DFT results

- L12 Ni3Fe(111) slab [Pm-3m], 8.1 Å slab: WC net magnetization 1.17 Bohr magnetons per atom
- NaLi7O4 (sodium lithium oxide) [P-43m]: LDA mean atomic volume 8.4 Å3/atom
- intermetallic FeCo3(111) slab [Pm-3m], 8.0 Å slab: GGA-PBEsol surface energy σ 2.51 J/m^2
- W4S3Se5 [Pm], neutral W vacancy (site 2 of 4), 24-atom cell: PBE+D3(BJ) avg. 1NN radial relaxation around the defect (+ outward, − inward) -0.015 Å, greatest distance moved by any host atom 0.452 Å